SrCa₂Al₂ [C2/m, #12]
functional: r2SCAN meta-GGA
net moment: 0.00 μB per atom

PdV4S8 [I-4m2]
functional: r2SCAN meta-GGA
net moment: 0.47 μB per atom

Ag9O2F14 [P1]
functional: r2SCAN+rVV10
net moment: 0.04 μB per atom

Rb₄NpO₆ [R3̄c, #167]
functional: r2SCAN meta-GGA
net moment: 0.00 μB per atom